First-principles data

trigonal Sc2WO6 (P321); r2SCAN; elastic tensor component C11 284 GPa; elastic tensor component C12 116 GPa; elastic tensor component C13 132 GPa; elastic tensor component C33 223 GPa; elastic tensor component C44 78.7 GPa; elastic tensor component C14 -1.3 GPa
orthorhombic GdPd2Ga (Pnma); r2SCAN; elastic tensor component C11 136 GPa; elastic tensor component C12 110 GPa; elastic tensor component C13 91.6 GPa; elastic tensor component C22 190 GPa; elastic tensor component C23 88.1 GPa; elastic tensor component C33 147 GPa